Computed values

formula & functional & remark & formation energy (against CH4(g), H2O(g) and H2(g)) [eV] \\
\hline
CCHCO/Ru(10-15) & optB88-vdW//rev-vdW-DF2 & the same calculation in rev-vdW-DF2 missed its lab check & 3.02 \\